Crystal & System & Method & Remark & lg K for complex formation at 25 °C \\
\hline
complexation equilibrium [Pt(C$_{2}$O$_{4}$)(H$_{2}$O)$_{2}$](aq) + C$_{2}$O$_{4}$²⁻(aq) ⇌ [Pt(C$_{2}$O$_{4}$)$_{2}$]²⁻(aq) + 2 H$_{2}$O & ligand, in any protonation state: oxalate & ωB97M-V/SMD//B3LYP-D4 with 12 explicit outer waters plus a DLPNO-CCSD(T) correction found without them & the same calculation in ωB97M-V/SMD missed its lab check; the method's mean absolute error on like measurements is 2.3 log units & 5.6 \\